Simulation summary

Formula & Symmetry & Case & Theory & Remark & Result \\
\hline
In2Ga2N3As & P3m1 & - & PBEsol & - & density of states N(E) averaged over approximately EF ± 0.2 eV 0.068 states/eV per atom; G_Hill 42.57 GPa; modulus of elasticity (Hill average) 113.8 GPa; elastic stiffness coefficient c11 172.3 GPa; elastic stiffness coefficient c12 90.87 GPa; elastic stiffness coefficient c13 75.43 GPa \\
In₃Se₄ & R3̄m & - & vdW-DF-C09 & doubtful & density of states N(E) averaged over approximately EF ± 0.4 eV 0.224 states/eV per atom \\
Ba₄LaO₅(100) surface & I4 & 4.3 Å slab & SevenNet-l3i5 (machine-learned potential) & doubtful & surface formation energy 0.39 J/m² \\
NiO₈Pt₃ & - & two-dimensional (2D) nanosheet & r2SCAN & - & ionization energy 7.56 eV \\
AgAlCd₂Te₄ & I4̄2m & - & TASK & - & calculated largest energy gap near the Fermi level 2.145 eV; calculated gap between the highest occupied and lowest unoccupied levels 2.145 eV \\
K₃O₉ScTa₂ & P3̄m1 & neutral missing O atom (VO) (next to 2 Ta), supercell size: 30 atoms & r2SCAN & - & mean outward relaxation of the nearest neighbours around the defect 0.267 Å; greatest distance moved by any host atom 0.268 Å \\
RhCo3Pt & R3m & (11-20) surface, 5.2 Å film & r2SCAN & - & nearest-neighbor distance averaged over all atoms 2.392 Å; film thickness measured between the outermost atomic centers 4.128 Å; separation of the closest pair of atoms 2.271 Å \\
AlMo₅PtTi & Pmm2 & neutral Pt-on-Ti antisite defect (PtTi), supercell size: 32 atoms & r2SCAN & - & density of states N(E) averaged over approximately EF ± 0.4 eV 0.764 states/eV per atom \\
AgIn₄Y₅ & P4/mmm & - & r2SCAN & - & density of states N(E) averaged over approximately EF ± 0.2 eV 0.612 states/eV per atom \\
H₆MnNa₂ & Fm3̄m & - & mTASK & - & conduction-band effective mass 0.66 mₑ \\
Pd8ZnIn2 & C2/m & (110) surface, 7.8 Å film & WC & doubtful: it includes the strain energy of another functional's geometry & surface formation energy 1.79 J/m² \\
La3Pd2NiSn3 & P-62m & - & SevenNet-0 (machine-learned potential) & - & G_Hill 16.15 GPa; modulus of elasticity (Hill average) 45.51 GPa; elastic stiffness coefficient c11 109.8 GPa; elastic stiffness coefficient c12 72.72 GPa; elastic stiffness coefficient c13 75.06 GPa; elastic stiffness coefficient c33 92.44 GPa \\
HfWZn₄ & F4̄3m & neutral N interstitial defect (Nᵢ), supercell size: 24 atoms & AM05 & - & density of states N(E) averaged over approximately EF ± 0.4 eV 0.426 states/eV per atom \\
CoNiCu3Al5 & P4mm & (110) surface, 8.2 Å film & HSEsol & - & density of states N(E) averaged over approximately EF ± 0.2 eV 0.266 states/eV per atom; spin polarisation of the electronic states near the Fermi level 2.04 %; maximum atom-resolved spin moment 1.533 μB \\
AlIn₄Sb₅ & I4̄ & - & r²SCAN-L & - & calculated largest energy gap near the Fermi level 0.308 eV; calculated gap between the highest occupied and lowest unoccupied levels 0.308 eV \\
MoPt₄Rh₄(100) surface & I4/mmm & 12.2 Å slab & HSE06 & - & density of states N(E) averaged over approximately EF ± 0.2 eV 0.752 states/eV per atom \\